silver diffusing through bulk copper by r2SCAN+rVV10 (remark: the same calculation in r2SCAN missed its lab check) → E(substitutional Ag) − E(most stable Ag state there) 0.00 eV, energy of substitutional Ag paired with an Cu-site vacancy, relative to the lowest-energy Ag state there 1.10 eV